Calculated properties

[DFT (r2SCAN)] zinc-blende AlAs (F-43m), Ge on As's site, charge +1, 2 unpaired electrons (remark: rough, as its electronic state depends on the k-points): nearest-neighbor Ge–Al distance = 2.44 angstrom, interatomic distance r between Ge and its 2nd–4th closest Al atoms = 2.52 angstrom